DFT results

| Formula | Space group | Case | Theory | Result |
|---|---|---|---|---|
| CaBe(CO3)2 | C2 | - | HSE | calculated Eg^dir 7.48 eV; mass per unit volume 2.57 g/cm^3; formation energy with respect to competing phases 47 meV/atom |
| LuScCuGa | #129 | - | GGA-PBEsol | mass per unit volume 7.94 g/cm^3; density of states at the Fermi energy 0.64 per eV per atom |
| PbSn2BrF5 | #8 | gap: HSE06 | the Bethe-Salpeter equation (on r2SCAN's bands) | Eb^BSE (lowest singlet exciton) 0.465 eV; energy of the first bright exciton relative to the lowest singlet exciton 0.000 meV |
| Nb3B8 | #12 | - | GGA-PBE | enthalpy of formation -0.57 eV/atom |
| KIr(PO4)2 | #12 | - | r²SCAN | mass per unit volume 4.22 g/cm^3; formation energy with respect to competing phases 8 meV/atom; E_coh per atom 5.01 eV/atom |
| SrBe(OH)4 | #5 | - | r2SCAN+rVV10 | total magnetic moment per atom 0.00 Bohr magnetons per atom |
| NaCuNb2S4 | R-3m | - | r²SCAN | mass per unit volume 4.64 g/cm^3; E_coh per atom 4.88 eV/atom |
| ScAuIn | #189 | no spin | r²SCAN | modulus of rigidity 55 GPa; elastic modulus (E) 140 GPa |
| Tl2AgCuF6 | #225 | - | r2SCANh | enthalpy of formation -1.80 eV/atom |
| Gd3Si5 | #189 | - | GGA-PBE | bulk modulus B0 69 GPa |
| Ni2Fe(CN)6 | P-31m | - | r²SCAN | calculated Eg^dir 1.98 eV |
| Mo2ReGaGe5 | #107 | - | r²SCAN | enthalpy of formation -0.07 eV/atom |
| Ta3GeC | #62 | - | r²SCAN | total magnetic moment per atom 0.00 Bohr magnetons per atom |
| VCo2Zn | Fm-3m | double counting: fixed, kelvin: 600 | PBEsol+DMFT at 600 K with a fixed double counting, paramagnetic | PM-state E_gap (DMFT) 0.0 eV; DMFT mass enhancement 1/Z 1.7; γ per formula unit (DMFT) 18.1 mJ/(mol K²); largest long-lived local moment along one axis in paramagnetic DMFT 0.4 Bohr magnetons; highest DMFT-calculated instantaneous local moment along the quantization axis 1.86 Bohr magnetons |
| La6C2Cl7 | C2/m | - | r2SCAN+rVV10 | average volume per atom 27.0 Å³ per atom |
| LuMnCo4 | #186 | - | r²SCAN | total magnetic moment per atom 1.71 Bohr magnetons per atom |
| SrBe3O4 | #190 | - | r2SCAN+rVV10 | enthalpy of formation -3.03 eV/atom |
| AcNbO4 | #13 | - | r²SCAN | enthalpy of formation -3.40 eV/atom |
| Mn3O(CN2)2 | #164 | - | r²SCAN | total magnetic moment per atom 0.00 Bohr magnetons per atom |
| TcO3 (technetium trioxide) | #129 | - | r²SCAN | total magnetic moment per atom 0.00 Bohr magnetons per atom |
| Li3AgNb2O4 | #166 | - | r²SCAN | total magnetic moment per atom 0.00 Bohr magnetons per atom |
| ordered AsCl6Br | #2 | - | PBE+D3 | mass per unit volume 2.45 g/cm^3 |
| V2F5 | #15 | element: V | PBEsol+U+V (U and V by linear response) | highest PBEsol+U+V on-site magnetic moment 2.22 Bohr magnetons |
| NaLa2IrO6 | P21/c | - | r2SCAN+rVV10 | maximum local magnetic moment 0.82 Bohr magnetons; magnetisation μ0M 0.00 T; energy gain of the FM state over the most stable alternative spin configuration -2 meV per magnetic atom |